First-principles data

| Crystal | Space group | Functional | ρ_calc [g/cc] | Signed distance to the hull of all other phases (positive above) [meV atom⁻¹] | Crystal binding energy relative to isolated atoms [eV atom⁻¹] | Total density of states (TDOS) at EF [per eV per atom] |
|---|---|---|---|---|---|---|
| LuMnNi4 | P63mc | r2SCAN | 9.71 | 26 | 4.70 | 0.89 |